DFT results

r2SCAN meta-GGA gives Co3NiAl4 (P4/mmm) a partial DOS of Co 3d states at EF per eV and Co atom of 0.37, a partial DOS of Ni 3d states at EF per eV and Ni atom of 0.41 and a partial DOS of Al 3p states at EF per eV and Al atom of 0.13. r2SCAN meta-GGA predicts that MnFe2Ni (I4/mmm) has a Ni-site Vzz of -2.35 ×10²¹ V/m², an EFG asymmetry (Ni) of 0.00, a magnitude of CQ(Ni) of 9.22 MHz and a Ni NQR frequency ν_NQR (highest line) of 4.61 MHz. r2SCAN meta-GGA gives AlGe6Nd2 (C2/m) an average volume of neodymium atoms by Bader partitioning of 20.6 Å³, an average volume of aluminum atoms by Bader partitioning of 8.8 Å³ and an average volume of germanium atoms by Bader partitioning of 23.5 Å³. r2SCAN meta-GGA predicts that Mn2Ni3Ga (P-3m1) has a magnetization of 1.54 T and a spin polarization P at the Fermi energy of -58 %. r2SCAN meta-GGA predicts that AsC2Hf4Sb (P-6m2) has a partial DOS of Hf 5d states at EF per eV and Hf atom of 0.63, a partial DOS of C 2p states at EF per eV and C atom of 0.16, a partial DOS of Sb 5s states at EF per eV and Sb atom of 0.050, a partial DOS of Sb 5p states at EF per eV and Sb atom of 1.00, a partial DOS of As 4s states at EF per eV and As atom of 0.014 and a partial DOS of As 4p states at EF per eV and As atom of 0.35. r²SCAN+U gives BaZnMn2F8 (P2/m) a Bader partial charge averaged over Ba sites of 1.72 e, a Bader partial charge averaged over Zn sites of 1.53 e, a Bader partial charge averaged over Mn sites of 1.65 e and a Bader partial charge averaged over F sites of -0.82 e. r2SCAN meta-GGA gives Ca2HfO6Sc (P2_1/c) a bulk modulus B of 149 GPa. r2SCAN meta-GGA gives Mg6SnZn2 (Immm) a colour parameter L* of 91, a CIELAB a* of 0.00, a CIELAB yellow-blue coordinate b* of -1 and a colour coordinate C* (CIELAB) of 1. r2SCAN meta-GGA predicts that Sc3CoSi3 (C2/m) has a d ln M/d ln V of 3.79 and a bulk modulus of elasticity of 117 GPa. r²SCAN+rVV10 predicts that AgCaPaS4 (Imma) has a Bader partial charge averaged over Ag sites of 0.52 e, a Bader partial charge averaged over Ca sites of 1.50 e, a Bader partial charge averaged over Pa sites of 2.35 e and a Bader partial charge averaged over S sites of -1.09 e. r²SCAN+U predicts that CaF8Li2Np (C2) has a magnetization of 0.24 T. r2SCAN meta-GGA gives ErRhSn (P-62m) a tin 5p occupation number per atom of 2.8 and a barycentre of the filled part of the Sn 5p band referenced to the Fermi energy of -2.87 eV. r2SCAN meta-GGA gives Mg6AgIn2 (C2/m) a shear modulus μ of 19.9 GPa, a Young modulus of 52.6 GPa, a Poisson's ratio ν of 0.32, a crystal density of 4.16 g/cc, a bulk modulus of elasticity of 48.2 GPa and a universal anisotropic index of 0.37. HSE06 hybrid DFT gives As2Ba3O6 (P-1) a calculated energy band gap of 4.58 eV. r²SCAN+rVV10 gives starkeyite (MgSO4·4H2O) a hydrogen 1s occupation number per atom of 0.4, a centroid of the occupied H 1s PDOS (E_VBM = 0) of -6.60 eV, a sulfur 3p occupation number per atom of 1.2, a centroid of the occupied S 3p PDOS (E_VBM = 0) of -5.75 eV, an oxygen 2p occupation number per atom of 5.0 and a centroid of the occupied O 2p PDOS (E_VBM = 0) of -2.98 eV. r2SCAN meta-GGA predicts that TiMoAuAl (Pmmm) has a single-crystal elastic constant C11 of 224 GPa, a single-crystal elastic constant C12 of 163 GPa, a single-crystal elastic constant C13 of 142 GPa, a single-crystal elastic constant C22 of 264 GPa, a single-crystal elastic constant C23 of 111 GPa and a single-crystal elastic constant C33 of 293 GPa.